LAK on r2SCAN geometries predicts that an O atom (bonded to 2 In and 1 Ga at 1.91 to 2.19 Å) in a-In-Ga-O (cation ratio In:Ga = 1:1) (defect-free, quenched sample 6) (remark: such values missed their lab check; a learned potential made the glass) has a ¹⁷O QCC (C_Q) of 2.94 MHz.
LAK on r2SCAN geometries predicts that a Zn atom (bonded to 5 O; 3.22 Å from the defect) at interstitial H (charge -1; as H on metal; nearest metals Ga at 1.5 Å, Ga at 2.6 Å, Ga at 2.6 Å, In at 2.9 Å and Zn at 3.2 Å) in amorphous InGaZnO_x (In/Ga/Zn molar ratio 1/4/1) (remark: such values missed their lab check; a learned potential made the glass; usually not the lowest form at this charge; includes a lasting rearrangement of the glass) has a nuclear quadrupole coupling constant C_Q of ⁶⁷Zn of 23.9 MHz.
optB86b-vdW on r2SCAN geometries gives Ga migration by the vacancy mechanism in Ti2CN [I41/amd] (an ordered alloy, on Ti's site, paired with a vacancy of Ti) (remark: the same calculation in r2SCAN missed its lab check) an extrinsic diffusion activation energy (fixed vacancy concentration) of 4.03 eV.
hybrid DFT (HSE06) predicts that Ga on the Zn site neighboring Ag on the Zn site in wurtzite ZnO [No. 186] (charge +1, spin 1/2, about C1 symmetry) has a total silver spin population of 0.44 electrons, a total gallium spin population of 0.00 electrons, a total oxygen spin population of 0.54 electrons and a total zinc spin population of 0.01 electrons.